DFT results

We ran r²SCAN+rVV10 on a surface Ge atom (bonded to H, 2 Ge and Si; level with the surface's top heavy atom) of (2×1)-reconstructed Si0.5Ge0.5(100) with each dimer atom capped by a single H (remark: one random arrangement of the alloy) and found that its bond length Ge-H is 1.54 Å, its shortest bond length Ge-Ge is 2.44 Å, its longest bond length Ge-Ge is 2.45 Å and its bond length Ge-Si is 2.45 Å.

When a surface Ge atom (bonded to H and 3 Ge; level with the surface's top heavy atom; one of 8 alike) of Ge(100)-(2×1):H with H–Ge–Ge–H dimers is calculated with r²SCAN+rVV10, the bond length Ge-H is 1.54 Å, the shortest bond length Ge-Ge is 2.45 Å and the longest bond length Ge-Ge is 2.50 Å.

When a Ge atom (bonded to 3 H and Ge; one of 2 alike) of gaseous digermane (Ge2H6) (molecule in isolation) is calculated with r²SCAN+rVV10, the bond length Ge-H is 1.52 Å and the bond length Ge-Ge is 2.40 Å.